formula	system	theory	remark	result
Si(100)-(2×1) surface with all dimers doubly occupied by Cl (one per dimer atom)	one impact of a neutral 50 eV Ar atom, incident at 55° from the normal, on a line that passes 1.76 Å from Cl 1.9 Å above the top and 0.50 Å from Cl 1.9 Å above the top, slab at 0 K, depths below the host's highest atom, negative above it	r²SCAN molecular dynamics	one trajectory, not a mean	increase in potential energy at t = 162.7 fs 26.73 eV; increase in potential energy at t = 414.7 fs 17.09 eV
a-SiO2 (free OH areal density 1.4 nm⁻²)	one impact of a neutral 25 eV Ar atom, incident along the normal, aimed at a point 0.1 Å from the highest Si atom, on a line that passes 1.28 Å from O at the top and 1.96 Å from H 0.1 Å above the top, slab at 0 K, depths below the host's highest atom, negative above it	r²SCAN molecular dynamics	one trajectory, not a mean; a learned potential made the glass	increase in potential energy at t = 65.8 fs 10.69 eV; increase in potential energy at t = 80.8 fs 12.40 eV; increase in potential energy at t = 95.8 fs 13.05 eV; increase in potential energy at t = 136 fs 10.24 eV